Task: estimate the HSE result for a pair made of Nb at the Hf position and an O monovacancy in monoclinic HfO₂ in P2₁/c, #14 (charge 0, spin 1/2, on the O site with 4 Hf at a mean 2.20 Å, about C1 symmetry, nucleus: Nb with 6 O at 2.04 to 2.24 Å, part of the defect and with the most spin) (remark: transition-metal guests' couplings missed their lab check; much of the isotropic part may be the PAW potential's error; the PAW potential put a test molecule's isotropic part far off; the orbital term is left out, and may be large).
Answer: isotropic part of the ⁹³Nb hyperfine tensor -174 MHz